Simulation summary

single F atom on free-standing monolayer 1H-WS₂ with two S vacancies, one per face, as close together as possible by RPBE-D3(0) on r2SCAN+rVV10 geometries (remark: barely checked against measurements) → binding energy (at its deepest site, against the free atom, positive if bound) 3.66 eV, energy relative to ½ F2 (at its deepest site) -2.69 eV, energy relative to an adatom on the pristine sheet (at its deepest site) -2.26 eV
wet-etch cleavage of the Si-C bond of SiF₃-CH₂OH by HF in water (cluster stand-in for an as-deposited or plasma-exposed low-k film), 3 further explicit waters, etchant at 1 mol/L, an alternative to the lowest path found, associative path by ωB97M-V/C-PCM//B3LYP-D4 (remark: this method missed its lab check) → Gibbs energy barrier at 25 °C (largest rise from the reactants or any minimum reached first) 136.0 kJ/mol
reaction MoF5(g) + 5/4 SiHCl3(g) + 5/4 H2(g) → Mo(s) + 5/4 SiF4(g) + 15/4 HCl(g) by rev-vdW-DF2 (remark: this method missed its lab check, putting depositions too far uphill) → electronic reaction energy -2.79 eV, reaction free energy with each gas at 1 bar (200 °C) -3.50 eV, reaction free energy with each gas at 1 bar (300 °C) -3.65 eV, reaction free energy with each gas at 1 bar (400 °C) -3.80 eV
cubic SiC (silicon carbide) (space group F-43m), Si-site Sn at the 90° C-core Shockley partial, Burgers vector 1/6⟨112⟩, line along ⟨110⟩, glide plane (111), core structure: glide set, with the double-period reconstruction, one defect per 12.3 Å of line by HSE06 on r2SCAN geometries (remark: the same calculation in r2SCAN missed its lab check in Si) → binding energy to the dislocation (positive if they attract, charge 0) 1.00 eV
a-InGaO (In:Ga = 1:5), H atom (of a hydroxyl; nearest O at 0.969 and 2.34 Å; its O has Ga at 1.87 Å (which has 4 O), Ga at 1.99 Å (5 O)) at interstitial H (charge +1; as a hydroxyl; nearest metals Ga at 2.4 Å, Ga at 2.5 Å, Ga at 2.6 Å, Ga at 3.0 Å and Ga at 3.4 Å) by LAK on r2SCAN geometries (remark: such values missed their lab check, which had only other elements; a learned potential made the glass) → quadrupole coupling C_Q of ²H 0.285 MHz, field-gradient asymmetry η 0.06
hexagonal Ru (ruthenium) (space group P6₃/mmc), pair of substitutional silicon atoms on the Ru sublattice, 96-site supercell, 2.92 Å apart, on lattice sites 2.71 Å apart, sharing 4 host neighbours by PBEsol on rescaled r2SCAN geometries (remark: the same calculation in r2SCAN missed its lab check on indium's pairs in Cu and Ag; the interaction reaches far, so further shells and periodic images may matter) → binding energy (positive if they attract) -0.119 eV
a-GeS₂, one Kr atom, at one cell's lowest site, centred 3.7 Å from the nearest atom of the undisturbed glass, closest contact Kr to S 3.71 Å by r2SCAN on r2SCAN+rVV10 geometries (remark: not checked against measurements; a learned potential made the glass) → solution energy (from the free gas, negative if bound) -0.11 eV
a shorted capacitor of polar (Pca21) Hf0.5Zr0.5O2 (001) between O-ended IrO2(100) electrodes, 8 cation planes thick, ordered alloy, rutile IrO2 strained to fit the film, abrupt single-domain model, polarization counted from cubic fluorite, with 1 O removed for each outermost cation at its top interface, polarized toward the top interface by r2SCAN+rVV10 (remark: not checked against measurements; some inner layers became tetragonal or distorted; an electrode reconstructed; the reference film became distorted at an interface; includes any change in the interface's reconstruction) → energy change from the stoichiometric interface (relative to O2 at 0 K, uncorrected) 3.67 eV per O removed
In-Ga-Zn oxide (amorphous, 3:1:2 metal atomic ratio), O atom (bonded to 1 In and 2 Ga; 2.84 Å from the defect) at an O vacancy holding two H (charge +2; as one H on metal and a hydroxyl; the missing O was bonded to 4 In; nearest metals In at 2.1 Å, In at 2.3 Å, In at 2.3 Å, In at 2.6 Å and Ga at 3.5 Å) by LAK on r2SCAN geometries (remark: such values missed their lab check; a learned potential made the glass) → quadrupole coupling C_Q of ¹⁷O 4.53 MHz
bare Co(0001), reaction AlMe3 → AlMe2* + Me* (dissociative adsorption), 0.84 nm² cell by rev-vdW-DF2//r2SCAN+rVV10 (remark: not checked against measurements; other bonds change too) → reaction energy (from the separated reactants to the product) -2.10 eV
monoclinic gallium(III) oxide, Li(Ga)-N(O), charge +3, at a 4-fold site of Ga and a 3-fold site of O, C1 symmetry, atom: the defect's N, with 2 O, 1 Ga and 1 Li as neighbours by DFT-r2SCAN → single-atom (Einstein) wavenumber (stiffest axis, with all other atoms held) 1115 cm-1, single-atom (Einstein) wavenumber (middle axis, with all other atoms held) 1014 cm-1, single-atom (Einstein) wavenumber (softest axis, with all other atoms held) 342 cm-1
a-InZnO (In:Zn = 1:5), mean spectrum of 8 random O atoms, defect-free, quenched sample 1, 1 eV broadening, energy scale calibrated to ZnO's measured peak by LAK with a full core hole on r2SCAN geometries (remark: such values missed their lab check; a learned potential made the glass) → onset of the O K-edge absorption (where the cross-section reaches 0.25 Mb) 531.83 eV, centroid of the O K-edge absorption (over 528 to 548 eV) 538.47 eV, peak energy of the O K-edge absorption (the only peak) 534.7 eV
surface-fluorinated α-Al₂O₃(0001), 15.3 F nm⁻², ligand transfer F* + AlCl2(CH3) → Cl* + AlFCl(CH3), which hands Cl to a top Al atom (originally bonded to 3 O and 3 F), 1.37 nm² cell by HSE06-D3(BJ)//r2SCAN+rVV10 (remark: not checked against measurements; a surface atom is also pulled from its site; the product has a lower form) → reaction energy (from the separated reactants to the separated products) 2.53 eV, desorption energy of the gaseous product 1.81 eV
Ir(111) slab with a p(2×2) array of O adatoms in threefold fcc positions (¼ monolayer), I atom (bonded to 3 Ir of the surface) of reacted TiI4 (split into I3Ti (on Ir and O) and I (on Ir)), coverage 0.98 per nm² by RPBE ΔSCF on r2SCAN+rVV10 geometries (remark: not checked against measurements; other products may be lower) → core-level I 3d5/2 binding-energy shift (relative to I bonded to Ti in gaseous titanium tetraiodide, after adding the adsorbate-free surface's work function) -0.82 eV
zinc-blende AlP (space group F-43m), interstitial Li by HSE06 + a hydrogenic model with r2SCAN's band mass (remark: a lower state may be missing; this method missed its lab check) → transition level above valence band (+1/0) 2.23 eV, transition level below conduction band (+1/0) 0.05 eV
m-zirconium dioxide, Ge(Zr)-V(O), charge -1, spin 1/2, on the O site with 3 Zr at a mean 2.09 Å, about C1 symmetry, nucleus: Zr with 6 O at 2.03 to 2.19 Å, 3.5 Å from the atom with the most spin by PBEsol on HSE06 geometries (remark: the isotropic part lacks core polarization) → axial ⁹¹Zr hyperfine coupling b (A∥ = a + 2b) -5.02 MHz
reaction AlH3(N(CH3)3)* → AlH3* + N(CH3)3* on Rh(111) precovered with 1.9 acac per nm², 1.57 nm² cell, acac: acetylacetonate by rev-vdW-DF2 (remark: this method missed its lab check on clean surfaces' barriers; the barrier may be too high, as the path starts above the reactants' lowest state; the clean surface was searched harder than the layer; only an estimate, as no saddle converged; the clean surface's cell may differ in width) → energy of the transition state less that on the clean surface, both relative to the gas 1.04 eV
Ga_Si in NiSi(010) (Ni/Si-terminated, site depth 3.3 Å), axes b < a < c by RPBE on rescaled rev-vdW-DF2 geometries (remark: the same calculation in rev-vdW-DF2 missed its lab check on pure metals) → substitution energy (Ga taken from gaseous GaH3 minus 3/2 H2, Si returned to solid Si) -0.89 eV, segregation energy (from the like site 5.0 Å deep, negative if this site is favored) -0.05 eV
cubic GaSb (gallium antimonide) (space group F-43m), Fe_Ga substitutional defect at a 90° Shockley partial with Ga core, Burgers vector 1/6⟨112⟩, line along ⟨110⟩, glide plane (111), core structure: glide set, with the double-period reconstruction, one defect per 17.3 Å of line by DFT-r2SCAN → distance from Fe to its nearest atom (at the core, charge -1) 2.64 Å, Löwdin charge of Fe (at the core, charge -1) 0.85 e, Hirshfeld moment of Fe (at the core, charge -1) 3.34 μB, distance of its best site from the core's centre (charge -1) 3.3 Å, excess Voronoi volume of its best site in the clean core (charge -1) 6.4 %
reaction Ti(N(CH3)2)3(Cp)* → Ti(N(CH3)2)2(Cp)* + N(CH3)2* on Si-terminated C54-TiSi2(111) precovered with 7.7 CH3 per nm², 1.82 nm² cell by RPBE//rev-vdW-DF2 (remark: the surface itself rearranges; an adsorbed state may be short-lived; the barrier may be too high, as the path starts above the reactants' lowest state; the layer rearranges into a higher form than its reference, and a lower one may exist; the reactant is unbound in this method, so this means little) → activation barrier from the adsorbed reactant 3.32 eV
gaseous boron tribromide (BBr3), Br atom (bonded to B; one of 3 alike), isolated molecule by all-electron r2SCAN ΔSCF on r2SCAN+rVV10 geometries → core-level Br 3d5/2 binding-energy shift (relative to Br bonded to H in gaseous HBr) -0.60 eV
reaction AlH2(dmap)* → AlH(dmap)* + H* on Al-terminated NiAl(100), dmap: 1-dimethylamino-2-propoxide by optB88-vdW//rev-vdW-DF2 (remark: this method puts whole depositions too far uphill) → reaction energy (each species adsorbed separately) 0.14 eV
wurtzite Zn₀.₆₇Mg₀.₃₃O with germanium substituted on 4.17% of cation sites and a compensating cation-vacancy concentration of 4.17% of cation sites, stress-free, one quasi-random Zn28Mg16Ge2O48 cell, single domain by r2SCAN+rVV10 (remark: not checked against measurements) → piezoelectric constant e33 1.59 C/m², piezoelectric constant e31 -0.56 C/m², piezoelectric constant e15 -0.43 C/m², piezoelectric constant e31,f of a clamped film -1.51 C/m²
wurtzite GaN with 4.17% Cr on the cation sublattice, stress-free, one quasi-random Ga46Cr2N48 cell by DFT-HSE06 (remark: not checked against measurements) → longitudinal sound speed along c at open circuit 8.06 km/s